r2SCAN predicts that Ba2Se2S [P-1] (remark: doubtful: the cell and its end members may not have kept one structure) has a formation energy referenced to the P-1 phases of Ba2Se3 and Ba2S3 of 30.40 meV per atom.